Simulation summary

Calculations on an In atom (neighbours O at 2.11, 2.12, 2.14, 2.14 and 2.36 Å; nearest metal Ga at 3.03 Å; 5.39 Å from the defect) at an O vacancy holding one H (charge 0; as H on metal; the missing O was bonded to 1 In, 1 Ga and 1 Zn; nearest metals Zn at 1.7 Å, Ga at 1.9 Å, In at 2.8 Å, Ga at 3.2 Å and Zn at 3.7 Å) in low-density amorphous InGaZnO4 (4.75 g/cm³) with r2SCAN (remark: a learned potential made the glass; it may ionize in a larger cell; this form is never the stable one in HSE06) yield a l = 0 component of the spin population in the atom's PAW augmentation sphere of 0.013 electrons, an α minus β p-electron population in the atom's PAW sphere of 0.005 electrons and a net spin of d character in the atom's projector augmented-wave sphere of 0.001 electrons.